Calculations on Pb2HgS3(100) surface in C2/m, no. 12 (slab thickness = 18.0 Å) with GGA-PBEsol yield an electron affinity of 4.0 eV.
Calculations on Ca4ZnO5(100) surface in I4, no. 79 (slab thickness = 11.0 Å) with GGA-PBEsol yield an ionization potential of 4.1 eV.
Calculations on Ta6Nb(100) surface in C2/m, no. 12 (slab thickness = 15.4 Å) with GGA-PBEsol yield a density of states within about 0.2 eV of the Fermi level of 1.260 states/eV per atom.
Calculations on Mn2V2Cr3Ru in Pmmm, no. 47 with AM05 (remark: doubtful: it includes the strain energy of another functional's geometry) yield an energy of mixing from V4Cr3Ru and Mn4Cr3Ru in the Pmmm structure of -10.18 meV/atom.